At the r2SCAN meta-GGA level, the (100) surface of BaInGa2Ge (C2) (4.8 Å film) (remark: doubtful) shows a mean density of states in a window of roughly ±0.2 eV centred on E$_F$ of 0.829 states/eV per atom.

According to r2SCAN meta-GGA, tetragonal MgCu$_4$P$_2$(001) surface (P4$_2$/mnm, no. 136) (9.3 Å thick film) has a mean density of states in a window of roughly ±0.2 eV centred on E$_F$ of 0.155 states/eV per atom.

According to r2SCAN+rVV10, rhombohedral Pd$_2$NiAu (R$\bar{3}$m, no. 166) has a mean density of states in a window of roughly ±0.2 eV centred on E$_F$ of 0.564 states/eV per atom, a mean magnitude of the group velocity on the Fermi surface of 5.308 10⁵ m/s, a spin polarisation in the vicinity of the Fermi level of -48.71 % and a largest atomic spin magnetic moment of 1.160 μB.

At the HSE12s+SOC level, the (11-20) surface of BaMgAuZn (R3m) (4.7 Å film) shows a mean density of states in a window of roughly ±0.2 eV centred on E$_F$ of 0.571 states/eV per atom.

At the r2SCAN meta-GGA level, tetragonal Nb$_5$Mn (P4/mmm, no. 123) shows a mean density of states in a window of roughly ±0.2 eV centred on E$_F$ of 0.923 states/eV per atom.

At the DFT (PBEsol) level, the (001) surface of TiPd4 (I4/m) (7.7 Å film) shows a mean density of states in a window of roughly ±0.2 eV centred on E$_F$ of 0.748 states/eV per atom.

At the vdW-DF2 level, orthorhombic Sc$_6$Ru$_5$Ag(001) surface (Immm, no. 71) (13.5 Å thick film) shows a mean density of states in a window of roughly ±0.2 eV centred on E$_F$ of 0.689 states/eV per atom.

According to r2SCAN meta-GGA, a (110) thin film of Ti$_3$W$_2$Zn (thickness of about 9 Å, with substitution of the outermost Ti by V) (remark: doubtful) has a mean density of states in a window of roughly ±0.2 eV centred on E$_F$ of 0.886 states/eV per atom, a spin polarisation in the vicinity of the Fermi level of 5.10 % and a largest atomic spin magnetic moment of 1.811 μB.

At the DFT-LDA level, a (001) thin film of Cu$_2$Al (~11 Å thick) shows a mean density of states in a window of roughly ±0.2 eV centred on E$_F$ of 0.272 states/eV per atom.

At the DFT (PBEsol) level, tetragonal Ta$_3$Mo$_5$(100) surface (I4/mmm, no. 139) (4.5 Å thick film) (remark: doubtful) shows a mean density of states in a window of roughly ±0.2 eV centred on E$_F$ of 1.253 states/eV per atom.

According to r2SCAN meta-GGA, the (010) surface of Sc5PS4 (Immm) (10.3 Å film) has a mean density of states in a window of roughly ±0.2 eV centred on E$_F$ of 0.608 states/eV per atom.

At the AM05 level, cubic Ba$_2$ZnIn(110) surface (Fm$\bar{3}$m, no. 225) (8.7 Å thick film) shows a mean density of states in a window of roughly ±0.2 eV centred on E$_F$ of 0.834 states/eV per atom.

According to r2SCAN+SOC, rhombohedral BaSr$_2$Cu(11$\bar{2}$0) surface (R$\bar{3}$m, no. 166) (8.7 Å thick film) has a mean density of states in a window of roughly ±0.2 eV centred on E$_F$ of 1.342 states/eV per atom.

At the PBEsol+SOC level, a (111) thin film of Mn$_3$Sb (thickness of about 9 Å, with substitution of the outermost Mn by Rh) shows a mean density of states in a window of roughly ±0.2 eV centred on E$_F$ of 0.896 states/eV per atom, a largest atomic spin magnetic moment of 2.299 μB and a highest atom-resolved orbital moment m$_L$ in absolute value of 0.024 μB.

According to HSE06 hybrid DFT, a (100) film of LaAu2ZnAl (about 8 Å thick, with Ga for the outermost Al) has a mean density of states in a window of roughly ±0.2 eV centred on E$_F$ of 0.562 states/eV per atom.

According to DFT (PBEsol), monoclinic Sc$_2$Ni$_6$Si(001) surface (C2/m, no. 12) (10.7 Å thick film) has a mean density of states in a window of roughly ±0.2 eV centred on E$_F$ of 0.594 states/eV per atom.

At the DFT-LDA level, D019 WIr$_3$(10$\bar{1}$1) surface (16.1 Å thick film) shows a mean density of states in a window of roughly ±0.2 eV centred on E$_F$ of 0.740 states/eV per atom.

According to r2SCAN meta-GGA, hexagonal V$_4$InAlC$_2$(11$\bar{2}$0) surface (P$\bar{6}$m2, no. 187) (5.9 Å thick film) has a mean density of states in a window of roughly ±0.2 eV centred on E$_F$ of 0.541 states/eV per atom.

At the PBEsol+SOC level, tetragonal TaCo$_5$Al$_4$(101) surface (P4/mmm, no. 123) (8.2 Å thick film) shows a mean density of states in a window of roughly ±0.2 eV centred on E$_F$ of 0.887 states/eV per atom, a largest atomic spin magnetic moment of 1.452 μB and a highest atom-resolved orbital moment m$_L$ in absolute value of 0.110 μB.

According to DFT (PBEsol), monoclinic Ca$_3$PdZn$_8$(100) surface (C2/m, no. 12) (13.1 Å thick film) has a mean density of states in a window of roughly ±0.2 eV centred on E$_F$ of 0.431 states/eV per atom.

According to HSE03, hexagonal Ca$_3$CuIn$_3$Si$_2$ (P$\bar{6}$2m, no. 189) has a mean density of states in a window of roughly ±0.2 eV centred on E$_F$ of 0.214 states/eV per atom.

At the MVS level, a (001) thin film of Mg$_2$Sc$_2$Zr (film thickness ~11 Å, plane indexed on the ordered lattice, Hg replacing the outermost Mg atoms) shows a mean density of states in a window of roughly ±0.2 eV centred on E$_F$ of 0.981 states/eV per atom.

According to r2SCAN meta-GGA, a (0001) thin film of CoNi$_3$Cu$_2$ (thickness of about 12 Å, with substitution of the outermost Ni by Ru) (remark: doubtful) has a mean density of states in a window of roughly ±0.2 eV centred on E$_F$ of 0.825 states/eV per atom.

According to HISS, hexagonal Mg$_4$In$_3$(0001) surface (P6$_3$/m, no. 176) (13.2 Å thick film) (remark: doubtful) has a mean density of states in a window of roughly ±0.2 eV centred on E$_F$ of 0.264 states/eV per atom.